r²SCAN gives MoGa6 (Fm-3m) an electronic DOS in a window of about ±0.2 eV centered on the Fermi energy of 0.832 states/eV per atom.
optPBE-vdW gives Sr2Cr2O5 (Pmmm) (on the lattice of Sr2Ti2O5) an electronic DOS in a window of about ±0.2 eV centered on the Fermi energy of 0.683 states/eV per atom, a spin polarization near E_F of 86.50 % and a maximum atom-resolved spin moment of 2.535 μ_B.